Calculated properties

| Formula | Space group | Case | Method | Remark | Result |
|---|---|---|---|---|---|
| superlattice built from repeated rutile TiO2/SiO2 (001) bilayers | - | 3 and 3 cation planes in turn, stress-free, space group Amm2 | r2SCAN+rVV10 | not checked against measurements | O character of the VBM 0.99; Ti contribution to the conduction band minimum 0.89; O contribution to the conduction band minimum 0.10 |
| Si(001)-2×1 with adsorbed H on all spectator sites | - | band of the Si-H stretch of SiH bonded to Cl and two Si (one mode per cell) at the reacting site before the step Cl* + H* → HCl(g) (with both atoms from the first of two neighbouring top atoms that aren't dimerised (SiH-Cl and SiH-H); each site atom also has an outer H), 2.4 nm² cell | rev-vdW-DF2 | not checked against measurements | infrared intensity per cell for polarization perpendicular to the surface 0.0 km/mol |
| decomposition of chemisorbed or physisorbed Al(CH3)ClF to surface-bound Al(CH3)F and Cl on Al/Ir-terminated IrAl(110) | - | - | RPBE//rev-vdW-DF2 | this method puts whole depositions too far uphill | energy of reaction with all species adsorbed separately 0.09 eV |
| a Ti vacancy in a stack of monoclinic ZrO2(010) between TiN(001) electrodes | - | in the electrode's outer plane at interface 1, at a site bonded to 5 N + 1 O, 9.2×10¹³ per cm² | hybrid DFT (HSE06) | one site in one model; includes a wider rearrangement of the stack; another form of the defect shifts it differently; only its sign was checked against measurements | shift in electron barrier height (positive if the EWF increases) 0.03 eV |
| non-crystalline InGaZnO4 | - | O atom (bonded to 2 Ga and 1 Zn; 3.66 Å from the defect) at interstitial H (charge -1; as a hydroxyl; nearest metals Ga at 2.4 Å, Ga at 2.5 Å, Zn at 2.8 Å, Ga at 2.9 Å and Ga at 3.1 Å) | HSE06 on r2SCAN geometries | such values missed their lab check; a learned potential made the glass; metals trap two of the electrons, and in HSE06 such forms are almost never as stable as charge +1 | ¹⁷O C_Q 5.88 MHz |
| monoclinic HfO2 | P21/c | Mg on Hf's site next to N on O's site, charge +2, spin 1/2, on the O site with 3 Hf at a mean 2.08 Å, about C1 symmetry, nucleus: Hf with 7 O at 2.04 to 2.25 Å, 3.06 Å from the atom with the most spin | hybrid DFT (HSE06) | - | Voronoi atomic spin population ρ 0.011 electrons; integrated s spin density inside the atomic PAW sphere 0.001 electrons; p-projected spin magnetization within the atom's PAW sphere 0.002 electrons; d-orbital spin population in the atom's PAW sphere 0.009 electrons |
| α-cristobalite SiO2(101) with 4.9 single silanols per nm² | - | reaction O-SiHCl2* + H → O-SiHCl* + HCl (ligand's removal by a hydrogen atom; following O-H* + SiHCl3 → O-SiHCl2* + HCl; the grafted Si is bonded to one O of the surface), 1.63 nm² cell | RPBE//r2SCAN+rVV10 | not checked against measurements; no other adsorption site was searched | initial-state adsorption energy ΔE_ads (negative if energetically favourable) 0.08 eV |
| fcc Rh(111)/Rh(111) interface with 3.6 × 10¹⁴ H atoms/cm² between the two sides | - | listed from the bottom up, close-packed rows parallel, the two leads aligned | LAK + Landauer transport | the same calculation in r2SCAN missed its lab check on sharp joins of pure metals; an idealized interface | RA product 0.0238 fΩ m²; 1 − T̄ (T̄ = mean electron transmission probability) 5.04 %; areal Landauer conductance 2.123 ×10¹⁵ S/m² |
| initially bare β-Si3N4(10-10), after replacing 2 N by 3 O at 4.5 places per nm² | - | 1.32 nm² cell | rev-vdW-DF2//r2SCAN+rVV10 | a rebuilt layer, which a real surface needn't reach; the slab may be too thin | vacuum level offset between the modified and unmodified surfaces (modified minus unmodified), referenced to the bulk-like region of the slab -0.77 eV |
| transfer of one hydrogen atom from adsorbed MoH2 to the Mo/N-terminated β-Mo2N(001) surface to leave adsorbed MoH | - | - | harmonic transition-state theory on rev-vdW-DF2 | this method missed its lab check on barriers | log10 of the forward rate coefficient in s⁻¹ at 200 °C 6.7; log10 of the forward rate coefficient in s⁻¹ at 300 °C 7.9; log10 of the forward rate coefficient in s⁻¹ at 400 °C 8.8; common logarithm of the rate constant of the back reaction in s⁻¹ per site, at 300 °C and unit coverages 11.1 |
| SiH2(NEt2)2 adsorbed on Si0.5Ge0.5(100)-(2×1), with one Cl on each dimer atom | - | coverage 0.41 per nm², intact | ωB97M-V//r2SCAN+rVV10 | not checked against measurements; one random arrangement of the alloy | adsorption energy, negative when adsorption is favourable -0.59 eV |
| NH3 on the bare ruthenium (10-10) surface | - | coverage 1.09 per nm², intact | r2SCAN+rVV10 | - | surface preparation energy (distortion to the adsorption geometry) 0.03 eV; energy cost of distorting the adsorbate from its free geometry to its adsorbed geometry 0.01 eV; E_int between the deformed adsorbate and surface -1.44 eV; nonlocal dispersion contribution to the adsorption energy -0.18 eV; ΔZPVE upon adsorption 0.10 eV; harmonic wavenumber of the highest-frequency adsorbate mode 3558 cm⁻¹ |
| unsupported (100) nanosheet comprising 8 cationic layers of t-ZrO2 (P42/nmc) | - | indexed on a 3.6 × 3.6 × 5.2 Å cell, at -3% biaxial strain, bare | LDA on r2SCAN+rVV10 geometries | not checked against measurements | relative energy of the identically strained bulk counterpart (unstrained monoclinic P21/c bulk taken as zero) 60.7 meV per cation |
| gaseous [LiEt]2 | - | - | PBE0-D3(BJ) | - | shortest Li–C bond distance between the central atom and a ligand 2.095 Å; maximum Li-C distance between the central atom and its ligands 2.112 Å; intrinsic atomic orbital charge on the central Li 0.82 e; atoms-in-molecules (AIM) charge of the central Li atom 0.88 e; spacing between the two central atoms 2.167 Å |
| Se on Mo's site in free-standing monolayer 2H-MoSe2 | - | - | rev-vdW-DF2 | not checked against measurements | formation energy when neutral (from solid Se and bcc Mo) 5.00 eV; formation energy of the neutral defect under Mo-rich conditions 5.92 eV; formation energy of the neutral defect under Se-rich conditions 3.15 eV |
| lone Pd adatom at an A-type step edge on the Pd(111) surface | - | - | transition-state theory on r2SCAN+rVV10 with PBEsol's prefactor | this method missed its lab check on barriers; the slab's magnetism may be an artefact | adatom jump rate per path on the terrace at 25 °C 1.1e+10 s⁻¹; adatom jump rate per path on the terrace at 100 °C 3.2e+10 s⁻¹ |
| the reaction MoF4* → MoF3* + F* on Si-terminated hexagonal MoSi2(10-11) | - | - | rev-vdW-DF2 | this method missed its lab check; the surface itself rearranges | activation energy from the adsorbed reactant 0.33 eV |
| HCHO on Mo(321) | - | - | optB88-vdW//rev-vdW-DF2 | the same calculation in rev-vdW-DF2 missed its lab check | surface binding energy of the adsorbate, Eb (negative if bound) -2.46 eV; formation energy relative to CH4(g), H2O(g) and H2(g) -0.20 eV |
| Ga_Sc defect 4.9 Å beneath the Al/Sc-terminated (111) surface of Al3Sc | - | - | BEEF-vdW on rescaled rev-vdW-DF2 geometries | the same calculation in rev-vdW-DF2 missed its lab check on pure metals | substitutional impurity formation energy (μ_Ga set by gaseous GaH3 minus 3/2 H2, μ_Sc by bulk solid Sc) 1.40 eV |
| gas-phase formation of RhH(CH2CHCH2)2 and BH2CH2CHCH2 from Rh(CH2CHCH2)3 and BH3 via ligand exchange | - | - | transition-state theory with Eckart tunneling on PW6B95-D3(BJ)//ωB97X-D3(BJ) | not checked against measurements; a lower saddle may exist; overstated, as the saddle lies below the reactants | log10(k∞/cm³ molecule⁻¹ s⁻¹) at 100 °C -14.9; log10(k∞/cm³ molecule⁻¹ s⁻¹) at 200 °C -14.7; log10(k∞/cm³ molecule⁻¹ s⁻¹) at 300 °C -14.6; log10(k∞/cm³ molecule⁻¹ s⁻¹) at 400 °C -14.5 |
| wurtzite BeO doped with 8.33% Zn on the cation sites | - | stress-free, one quasi-random Be44Zn4O48 cell | DFT (r2SCAN) | not checked against measurements | √(C33^D/ρ) 11.48 km/s |
| SiH3 elimination from gaseous GeH3(SiH3)⁺ yielding GeH3⁺ | - | - | ωB97M-V//ωB97X-D3(BJ) | not checked against measurements | dissociation energy D_0 1.58 eV |
| amorphous In-Ga-Zn oxide (In:Ga:Zn = 2:2:1) | - | O atom (bonded to 1 In, 2 Ga and 1 Zn; 2.36 Å from the defect) at interstitial H (charge +1; as a hydroxyl; nearest metals Ga at 2.4 Å, Zn at 2.5 Å, Ga at 2.5 Å, Ga at 2.8 Å and In at 2.9 Å) | HSE06 on r2SCAN geometries | such values missed their lab check; a learned potential made the glass; includes a lasting rearrangement of the glass | ¹⁷O C_Q 4.01 MHz |
| wurtzite GaN doped with 8.33% Y on the cation sites | - | (0001) film at +1% biaxial strain, one quasi-random Ga44Y4N48 cell, single domain | DFT (r2SCAN) | not checked against measurements | elastic stiffness coefficient c11 (Voigt notation) 305 GPa; elastic stiffness coefficient c12 (Voigt notation) 119 GPa; elastic stiffness coefficient c13 (Voigt notation) 100 GPa; elastic stiffness coefficient c33 (Voigt notation) 314 GPa; elastic stiffness coefficient c44 (Voigt notation) 90 GPa |
| gas-phase formation of CoH(CO)3 and BH2CH2CHCH2 from Co(CH2CHCH2)(CO)3 and BH3 via ligand exchange | - | - | ωB97M-V//ωB97X-D3(BJ) | - | Eckart tunneling coefficient of the highest-lying transition state at 100 °C 1; Eckart tunneling coefficient of the highest-lying transition state at 200 °C 1; Eckart tunneling coefficient of the highest-lying transition state at 300 °C 1; Eckart tunneling coefficient of the highest-lying transition state at 400 °C 1 |
| AlH3(N(CH3)3)* → AlH3* + N(CH3)3* on the Al-terminated RuAl(100) surface | - | - | rev-vdW-DF2 | - | dTS(Al-N), breaking bond 4.18 Å; transition-state imaginary-mode wavenumber with immobile slab atoms, sign dropped 41 cm⁻¹; net adsorbate charge at the transition state from Bader analysis -0.68 e; E_ZPE(TS) − E_ZPE(IS) -0.13 eV |
| diffusion of the Si self-interstitial in bulk Pnma NiSi | - | - | r2SCAN+rVV10 | the same calculation in r2SCAN missed its lab check; the defect's lowest form includes an antisite, and might come apart | barrier to migration 1.16 eV |
| disordered RuO2 on Ru(0001) with an OH density of 3.8 nm⁻² (ruthenium native-oxide model) | - | reaction O-H* + Ru(EtCp)2 → O-Ru(EtCp)* + EtCpH (Ru(EtCp)2 = bis(ethylcyclopentadienyl)ruthenium) at a full inhibitor layer of (dimethylamino)trimethylsilane (bound by SiMe3(NMe2) + H* → SiC3H9* + C2H7N; 2.5 per nm²), 1.57 nm² cell | rev-vdW-DF2//r2SCAN+rVV10 | not checked against measurements; a lower path may exist; a surface atom is drawn up, over an unknown barrier; an unconfirmed saddle; its electronic state is in doubt; one patch of a glass that a learned potential made | ΔE‡ relative to the separated reactants 2.83 eV; ETS − EIS, with the adsorbed state as initial state (IS) 3.45 eV; transition-state energy difference between the inhibited and uninhibited surfaces (inhibited − uninhibited, each at its best site) 2.37 eV |
| vacancy of Sb in free-standing monolayer antimonene (buckled honeycomb) | - | - | r2SCAN+rVV10 | - | equilibrium charge state at midgap 0.00 e |
| gas-phase formation of In(CH3)2I and SiH2ICH3 from In(CH3)3 and SiH2I2 via ligand exchange | - | - | ωB97M-V//ωB97X-D3(BJ) | - | Eckart tunneling coefficient of the highest-lying transition state at 100 °C 1; Eckart tunneling coefficient of the highest-lying transition state at 200 °C 1; Eckart tunneling coefficient of the highest-lying transition state at 300 °C 1; Eckart tunneling coefficient of the highest-lying transition state at 400 °C 1 |
| 3C-carborundum | - | B_C-B_Si, in its lowest form at each charge | DFT (r2SCAN) | not checked against measurements | (1-/0) thermodynamic transition level above the valence band edge 1.08 eV; pressure coefficient of ε(0/-1) − EV -7 meV/GPa; ∂(E_CBM − ε(0/-1))/∂P 4 meV/GPa |
| MgO(111) (hydroxylated, initial bridging OH: 13.1 nm⁻², OH replaced by Cl: 9.8 nm⁻²) | - | 0.92 nm² cell | rev-vdW-DF2//r2SCAN+rVV10 | a rebuilt layer, which a real surface needn't reach; this coverage is unstable against its neighbours, or a lower structure was missed | vacuum level offset between the modified and unmodified surfaces (modified minus unmodified), referenced to the bulk-like region of the slab 4.12 eV |